Simulation summary

[r2SCAN] alpha-quartz silica (space group P3221), interstitial hydrogen atom paired with a tin dopant on a silicon site, charge +1, C1 symmetry, atom: the defect's H, with 1 O as neighbours: H···A distance (A = nearest acceptor faced by O–H, here O) = 2.01 angstrom, R(O···O) to the nearest acceptor faced by the O–H group = 3 angstrom, θ(O-H...O) to the closest acceptor in front of the O-H bond = 179 deg
[r2SCAN] ordered Hf0.5Zr0.5O2 (space group Pc), interstitial hydrogen atom paired with a scandium dopant on a hafnium site, polar orthorhombic phase, Hf and Zr in alternate (001) planes, charge 0, C1 symmetry, atom: the defect's H, with 1 O, 1 Sc and 1 Zr as neighbours: H···A distance (A = nearest acceptor faced by O–H, here O) = 2.07 angstrom, R(O···O) to the nearest acceptor faced by the O–H group = 2.75 angstrom, θ(O-H...O) to the closest acceptor in front of the O-H bond = 126 deg
[r2SCAN] rock-salt magnesium oxide, interstitial hydrogen atom paired with the magnesium vacancy, charge -1, C4v symmetry, atom: the defect's H, with 1 O as neighbours: H···A distance (A = nearest acceptor faced by O–H, here O) = 2.44 angstrom, R(O···O) to the nearest acceptor faced by the O–H group = 2.99 angstrom, θ(O-H...O) to the closest acceptor in front of the O-H bond = 115 deg
[r2SCAN] alpha-alumina (space group R-3c), interstitial hydrogen atom paired with an yttrium dopant on an aluminum site, charge +1, C1 symmetry, atom: the defect's H, with 1 O as neighbours: H···A distance (A = nearest acceptor faced by O–H, here O) = 1.73 angstrom, R(O···O) to the nearest acceptor faced by the O–H group = 2.56 angstrom, θ(O-H...O) to the closest acceptor in front of the O-H bond = 139 deg